At the transition-state theory on optB88-vdW//r2SCAN+rVV10 level, the reaction O-[C6H11]* + Hf(NMe2)4 → O-Hf(NMe2)3* + [C6H11]NMe2 (Hf(NMe2)4 = tetrakis(dimethylamido)hafnium) at a full inhibitor layer of 3-hexyne (bound by hexyne + H* → C6H11*; 3.1 per nm²), less one molecule per cell, on TiN(111), with a full layer of O in the places of the next N, and H on one O in three (1.62 nm² cell, gas at 10 Pa) (remark: not checked against measurements; a surface atom is drawn up, over an unknown barrier; from a constrained structure, not a true saddle; other bonds change too; with estimated vibrations) shows a log10 of the first-order rate constant for reaction of the adsorbed species, in s⁻¹, at 250 °C of -22.2. At the transition-state theory on optB88-vdW//r2SCAN+rVV10 level, the reaction O-H* + Hf(NMe2)4 → O-Hf(NMe2)3* + HNMe2 (Hf(NMe2)4 = tetrakis(dimethylamido)hafnium) at a full inhibitor layer of benzotriazole (bound by benzotriazole + OH* → C6H4N3* + H2O; 4.2 per nm²) on a-HfO2 with a surface OH coverage of 6.7 per nm² (1.19 nm² cell, gas at 10 Pa) (remark: not checked against measurements; a higher saddle may lie on the way; a surface atom is drawn up, over an unknown barrier; an unconfirmed saddle; one patch of a glass that a learned potential made; with estimated vibrations) shows a log10 of the first-order rate constant for reaction of the adsorbed species, in s⁻¹, at 250 °C of -20.9. At the transition-state theory on rev-vdW-DF2//r2SCAN+rVV10 level, the reaction Ru(EtCp)2 → Ru(EtCp)* + EtCp* (Ru(EtCp)2 = bis(ethylcyclopentadienyl)ruthenium) at a full inhibitor layer of 1,2,4-triazole (bound by triazole → C2H2N3* + ½ H2; 5.4 per nm²) on clean (111) surface of copper (1.48 nm² cell, gas at 10 Pa) (remark: not checked against measurements; a lower path may exist; from a constrained structure, not a true saddle; the inhibitors move aside, over an unknown barrier; with estimated vibrations) shows a log10 of the first-order rate constant for reaction of the adsorbed species, in s⁻¹, at 250 °C of -42.5. According to transition-state theory on rev-vdW-DF2//r2SCAN+rVV10, the reaction Hf(NEtMe)4 → Hf(NEtMe)3* + NEtMe* (Hf(NEtMe)4 = tetrakis(ethylmethylamido)hafnium) at a full inhibitor layer of pyridine (bound by pyridine → pyridine*; 2.5 per nm²) on clean (0001) surface of ruthenium (1.57 nm² cell, gas at 10 Pa) (remark: not checked against measurements; an unconfirmed saddle; the inhibitors move aside, over an unknown barrier; with estimated vibrations) has a log10 of the first-order rate constant for reaction of the adsorbed species, in s⁻¹, at 250 °C of -2.3. According to transition-state theory on HSE06-D3(BJ)//r2SCAN+rVV10, the reaction O-[C3H9Si]* + AlHMe2 → O-AlHMe* + [C3H9Si]Me (AlHMe2 = hydridodimethylaluminium) at a full inhibitor layer of (dimethylamino)trimethylsilane (bound by SiMe3(NMe2) + H* → SiC3H9* + C2H7N; 0.7 per nm²) on amorphous SiO2 with a methylated surface, used as a model of SiOCH, having 2.8 Si-CH3 and 1.4 OH per square nanometer (1.45 nm² cell, gas at 10 Pa) (remark: not checked against measurements; one patch of a glass that a learned potential made; the slab may have a lower form; with estimated vibrations) has a log10 of the first-order rate constant for reaction of the adsorbed species, in s⁻¹, at 250 °C of -2.1. At the transition-state theory on optB88-vdW//r2SCAN+rVV10 level, the reaction [C4H9S]* + SiH2(NEt2)2 → NEt2* + [C4H9S]SiH2(NEt2) (SiH2(NEt2)2 = bis(diethylamino)silane) at a full inhibitor layer of butanethiol (bound by BuSH → C4H9S* + ½ H2; 6.1 per nm²), less one molecule per cell, on clean (110) surface of tungsten (1.48 nm² cell, gas at 10 Pa) (remark: not checked against measurements; from a constrained structure, not a true saddle; the reference layer relaxed to a lower form; with estimated vibrations) shows a log10 of the first-order rate constant for reaction of the adsorbed species, in s⁻¹, at 250 °C of -33.0. At the transition-state theory on optB88-vdW//r2SCAN+rVV10 level, the reaction O-H* + Mo(C6H6)2 → O-Mo(C6H6)(C6H6·H)* on a-MoO3 with 4.1 OH/nm² (Mo native oxide model) (1.46 nm² cell, gas at 10 Pa) (remark: r2SCAN+rVV10 missed its lab check on sticking probabilities; a higher saddle may lie on the way; a lower path may exist; a structure isn't fully relaxed; an unconfirmed saddle; an upper limit; one patch of a glass that a learned potential made; with estimated vibrations) shows a log10 of the first-order rate constant for reaction of the adsorbed species, in s⁻¹, at 250 °C of 3.5. According to transition-state theory on rev-vdW-DF2//r2SCAN+rVV10, the reaction Hf(NMe2)4 → C8H23HfN4* + H* (by C-H scission; Hf(NMe2)4 = tetrakis(dimethylamido)hafnium) at a full inhibitor layer of butanethiol (bound by BuSH → C4H9S* + ½ H2; 7.0 per nm²) on clean (111) surface of rhodium (0.99 nm² cell, gas at 10 Pa) (remark: not checked against measurements; a surface atom is drawn up, over an unknown barrier; from a constrained structure, not a true saddle; its electronic state is in doubt; r2SCAN+rVV10's magnetism here may be an artefact; with estimated vibrations) has a log10 of the first-order rate constant for reaction of the adsorbed species, in s⁻¹, at 250 °C of -63.4.